According to AM05, V2Ir3 [I4/mmm] has an average volume per atom of 14 Å3/atom.
According to PET-OMat-S (machine-learned potential), Pd2AgCu3 [P4/mmm] has a heat of formation of -0.1 eV per atom.
According to PBEsol, Ba2LaRuO6 [R-3] (+2% uniaxial strain along [0001]) (remark: not the ground state) has a min. optical phonon freq. at Γ (imag. as negative) of -36.65 1/cm.
At the PBEsol level, CdZn4S3Te2 [R3m] shows a computed VBM–CBM gap of 0.3 eV.
At the PBEsol level, Sc4BiTe4 [C2/m] shows a heat of formation of -1.1 eV per atom.
According to r2SCAN+SOC, MgCd2PbSSe3 [Pm] has an average volume per atom of 29 Å3/atom.
At the HSE06 level, FeCo [Amm2] (remark: doubtful: it relaxed to a cell whose proportions differ from the given one's by over 8%) shows a net spin moment of 2.5 Bohr magnetons per atom. Measurements on FeCo (CsCl type (B2), Pm-3m) find a saturation moment per atom of 2.35 μB (atomically ordered).
According to r2SCAN+D3(BJ), InGaAlAs3 [P3m1] has an average volume per atom of 24 Å3/atom.
At the PET-OMat-S+D3(BJ) (machine-learned potential) level, RbLiMoO4 (rubidium lithium molybdate) [I-4] shows an average volume per atom of 18 Å3/atom.
According to PBEsol+DMFT, fluorite-type cobalt disilicide has a largest persistent d-electron local moment in the paramagnet of 0.061 μ_B, a maximum equal-time d-shell moment of 1.272 μ_B and a quasiparticle mass renormalization of 1.107.
At the HLE16 level, Pb3CdSeTe3 [Amm2] (remark: doubtful) shows an effective mass of electrons of 0.34 m₀.
According to PBEsol, NbCuRhAl [P4mm] has a min. optical phonon freq. at Γ (imag. as negative) of 147.4 1/cm, a 300 K lattice-scattering resistivity in the basal plane of 24.93 micro-ohm cm, a phonon resistivity ρ_ph parallel to c at room temperature of 30.72 micro-ohm cm, an electron-phonon mass enhancement parameter λ of 0.546 and a conduction-electron mean free path at room temperature of 5.423 nm.
According to SevenNet-0 (machine-learned potential), Mg3ZnS3Te [Pm] has an average volume per atom of 25 Å3/atom.
According to r²SCAN, IrRu3 [P6_3/mmc] (remark: doubtful) has a N(E) within ~0.2 eV of E_F of 0.829 states/eV per atom.
At the HSE06 level, HfIr3 [Pm-3m] shows a N(E) within ~0.4 eV of E_F of 0.522 states/eV per atom and a maximum phonon frequency at Γ (simulation cell) of 210.3 1/cm.
At the PBEsol level, Zr6PtZn [Pm-3] (remark: doubtful) shows an electron-phonon mass enhancement parameter λ of 1.087 and a conduction-electron mean free path at room temperature of 1.473 nm.